Simulation summary

We ran HSE06+D3 on C5H5FBrN (P21/m) and found that its density is 1.816 g/cm³, its mean distance to the nearest neighbour is 1.191 Å, its lattice constant a is 6.629 Å, its lattice constant b is 6.106 Å, its lattice constant c is 8.390 Å and its β of the conventional cell is 106.6 °.
We ran PBEsol on Au4GeSb3 (Pm-3m) and found that its density of states within about 0.2 eV of the Fermi level is 0.457 states/eV per atom.